Calculated properties

Q: What does r2SCAN give for the Fe-Pt compound Fe3Pt (Pm-3n, #223)?
A: The density of electronic states g(E) within roughly 0.4 eV on either side of the Fermi level is 0.503 states/eV per atom, the degree of spin polarisation around EF is -49.90 % and the highest spin moment of any atom is 2.960 μ_B.
As measured, Fe3Pt (Cu3Au type, Pm-3m) has an ordered moment of 2.7 μB (for Fe, 4.2 K, atomically ordered).

Q: What does r2SCAN+rVV10 give for gallium replacing tin (GaSn) in thallium tin trichloride (R-3, #148) (1-in-6 replacement)?
A: The calculated maximum gap around the Fermi energy is 1.533 eV and the calculated E_LUMO − E_HOMO is 0.828 eV.

Q: What does vdW-DF3-opt2 give for the zinc copper oxide ZnCuO2 (P4/mmm, #123)?
A: The calculated energy band gap is 0.00 eV.

Q: What does rev-vdW-DF2 give for SnPd7Te8 (P2/m) (middle pair) (remark: doubtful: it includes the strain energy of another functional's geometry)?
A: The E(pair) − E(isolated defects) is -0.207 eV.